[HSE06] Al3GaPSb3 [R3m], neutral antisite P on the Al sublattice (site 2 of 3), 32 atoms/cell: density of states within about 0.4 eV of the Fermi level = 0.077 states/eV per atom
[r2SCAN+D3(BJ)] K2S4SbY [P2/m], neutral antisite Sb on the S sublattice (next to 2 Sb and 1 Y), 32 atoms/cell: net spin moment of the cell = 0.997 μB, largest spin moment on one atom = 0.160 μB
[PBEsol] PdPt2Sc3Sn3 [P-62m] (remark: doubtful: the cell and its end members may not have kept one structure): energy of mixing from ScPtSn and ScPdSn in the P-62m structure = -7.876 meV/atom
[HSE06+D3(BJ)] Ga2SSb2Se4Te [Cm]: calculated band gap = 0.57 eV
[r2SCAN] Au2Co3Ta2 [R-3m], (0001) facet, t_film = 19.9 Å (remark: doubtful: the cells may be in different spin or electronic states, so their differences needn't come from the stated change): density of states within about 0.2 eV of the Fermi level = 0.746 states/eV per atom
[DD-r2SCANH] CuHf2InO6 [R3], neutral Cu-site vacancy, 70 atoms/cell: calculated widest gap near the Fermi level = 2.809 eV, calculated gap between filled and empty levels = 0.686 eV, net spin moment of the cell = 1 μB, largest spin moment on one atom = 0.257 μB
[LDA] InLi2SbSe4 [I-4m2]: density of states within about 0.2 eV of the Fermi level = 0.127 states/eV per atom
[PBEsol] CuNi2Ti [Pmmn], (001) facet, t_film = 4.4 Å: work function = 4.40 eV
[WC] Co5Rh3Ru2 [P3m1] (remark: doubtful: it includes the strain energy of another functional's geometry): formation energy = 0.09 eV per atom
[r2SCAN] MgIn2Se2Te2 [C2]: bulk modulus = 28 GPa
[r2SCAN] L21 MnPd2Sn, Pb incorporated on the Sn sublattice, 1 out of 8: density of states within about 0.4 eV of the Fermi level = 0.389 states/eV per atom, spin polarisation near the Fermi level = -12.20 %, net spin moment of the cell = 35.24 μB, largest spin moment on one atom = 4.316 μB
[rev-vdW-DF2] Hf2Si [I4/mcm], Ag incorporated on the Hf sublattice, 1 out of 16: density of states within about 0.4 eV of the Fermi level = 0.587 states/eV per atom
[PBEsol] Ba3HfO9Ti2 [P-3m1], neutral Ti-site vacancy, 30 atoms/cell: net spin moment of the cell = 4 μB, largest spin moment on one atom = 0.554 μB
[PBEsol] WRh3 [P63/mmc], (10-10) surface, 4.7 Å film: surface energy = 2.79 J/m²
[HSE12] V2SeS3H2 [Pm]: median energy of the optical transitions = 4.613 eV
[rVV10] MnTe2 [P-3m1]: density of states within about 0.2 eV of the Fermi level = 0.564 states/eV per atom, mean Fermi velocity = 4.390 10⁵ m/s, spin polarisation near the Fermi level = 27.33 %, largest spin moment on one atom = 3.244 μB, orbital moment of the most magnetic element = 0.077 μB, shear modulus (Hill average) = 14.73 GPa; vs experimental value: MnTe2 (cubic, Pa-3): ordered moment 5 μB (for Mn, 4.2 K)
[r2SCAN+SOC] PbSn3Te4 [Cmmm], Sb incorporated on the Te sublattice (next to 2 Pb and 4 Sn), 1 out of 16 (remark: doubtful: it includes the strain energy of another functional's geometry): substitution energy = 0.85 eV
[HISS] BiNiSe [P213], (001) facet, t_film = 6.1 Å: calculated smallest direct gap = 0.659 eV
[vdW-DF-cx] Au2SnSb [R3m], (11-20) surface, 10.3 Å film: calculated band gap = 0.00 eV
[r2SCAN] Ba4Pd3 [I-43d], Au substituting for Pd, 1 in 12: lattice constant a = 9.831 Å, mean distance from the doped site to its 4 nearest neighbours = 3.259 Å, change in volume per atom = 0.740 %
[PBEsol] O8Si3Ti [P3], neutral O-site vacancy (site 4 of 4), pure-element reservoirs, 36-atom supercell: formation energy = 5.39 eV
[r2SCAN] Sb2ScY, slab model of the (001) surface, thickness ≈ 8 Å, indexed as {110} in the underlying cubic cell, As substituted for the outermost Sb: electron affinity = 3.43 eV
[SOGGA] Ag7AuHf2 [Amm2]: volume = 17.3 Å³ per atom
[r2SCAN] GaLiO6Pb2 [P-31m], (10-10) facet, t_film = 18.7 Å: surface energy = 1.24 J/m²